Simulation summary

reaction Co(EtCp)2(g) + AlI3(g) + 5 H2(g) → CoAl(s) + 7 C2H4(g) + 3/2 I2(g) by rev-vdW-DF2 (remark: this method missed its lab check, putting depositions too far uphill) → electronic energy of reaction 3.48 eV, reaction free energy at 200 °C with each gas at 1 bar 2.16 eV, reaction free energy at 300 °C with each gas at 1 bar 1.79 eV, reaction free energy at 400 °C with each gas at 1 bar 1.44 eV
3-atom iridium cluster supported on monolayer PtSe2 in the 1T phase, minimum-energy surface-parallel geometry by r2SCAN+rVV10 (remark: the flat form isn't level) → shortest Ir-Ir internuclear distance in the cluster 2.42 Å, distance to the nearest surface Se atom 2.30 Å, cluster net charge from Bader analysis 0.00 e, cluster-projected net spin moment, Hirshfeld scheme 0.7 μ_B, adhesion energy of the cluster to the support, without cluster relaxation energy (positive = attractive) 5.40 eV
O_i in a-In-Ga-Zn-O (In:Ga:Zn = 3:1:1), peroxide dumbbell when relaxed at charge 0, O–In 2.19/2.24 Å at one end, O–Zn 2.05 Å and O–In 2.21/2.22 Å at the other by r2SCAN meta-GGA (remark: a learned potential made the glass; not checked against measurements, and a related check on crystals missed; a single hole may be bound too weakly; one site in one model) → (0/−1) charge transition level below the CBM 0.43 eV, (−1/−2) charge transition level below the CBM 0.45 eV, (0/−1) charge transition level above the VBM 0.71 eV, (−1/−2) charge transition level above the VBM 0.69 eV
the transition state of the gas-phase addition OsO4 + H2 → OsH(O)3(OH), singlet path by ωB97X-D3(BJ) → interatomic distance of the H–H bond undergoing cleavage 1.06 Å, H-H Mayer bond order (breaking bond) 0.41, incipient Os–H bond distance 1.94 Å, forming-bond Os-H Mayer BO 0.46, incipient H–O bond distance 1.23 Å, forming-bond H-O Mayer BO 0.38
two-layer HfSe2 with antiparallel alignment and atomic planes ordered AbC AcB from bottom to top, +4% equibiaxial strain, bottom-up stacking notation, uppercase anions by rev-vdW-DF2 with spin-orbit coupling (remark: not checked against measurements) → valence band edge E_v at the zone centre relative to the vacuum above the top surface -5.769 eV, layer-resolved VBM weight (layer 1, numbered bottom to top) 68 %, layer-resolved VBM weight (layer 2, numbered bottom to top) 32 %, CB edge position (M point) vs. top vacuum level -5.085 eV, fraction of the CBM state localized on layer 1 from the bottom 23 %, fraction of the CBM state localized on layer 2 from the bottom 77 %
gaseous SiF4(thf), thf: tetrahydrofuran by PBE0-D3(BJ) → minimum Si-F distance from the central atom to a ligand 1.577 Å, longest silicon-fluorine distance from centre to ligand 1.589 Å, Si-O bond length (central atom to ligand) 2.243 Å, IAO atomic charge at the Si centre 2.09 e, atoms-in-molecules (AIM) charge of the central Si atom 3.35 e
unpassivated a-HfO2 slab without adsorbates, aniline adsorbed, in-plane cell area 1.19 nm² by transition-state theory on ωB97M-V//r2SCAN+rVV10 (remark: not checked against measurements; one patch of a glass that a learned potential made) → Arrhenius E_a for molecular desorption at 250 °C 2.14 eV, log10[k_des,mol (s⁻¹)] at 150 °C -7.4, log10[k_des,mol (s⁻¹)] at 250 °C -2.5, log10[k_des,mol (s⁻¹)] at 350 °C 0.8, log10[k_des,mol (s⁻¹)] at 450 °C 3.2
amorphous 1:1:2 indium-gallium-zinc oxide, O atom (bonded to 2 In and 1 Ga; to 2 In, 1 Ga and 1 Zn without the defect; 2.78 Å from the defect) at an O vacancy holding one H (charge +1; as H on metal; the missing O was bonded to 1 In, 1 Ga and 2 Zn; nearest metals Zn at 2.0 Å, Zn at 2.0 Å, In at 2.2 Å, Ga at 2.5 Å and Zn at 3.4 Å) by r2SCAN meta-GGA (remark: not checked against measurements; a learned potential made the glass; without the cell's charged background, about 0.2 eV higher per unit of positive charge; with the core hole its sign may differ) → initial-state contribution to the O 1s binding energy shift from the average over O atoms in the defect-free film 0.10 eV, O 1s binding energy shift in the initial-state approximation, relative to the same atom without the defect 0.26 eV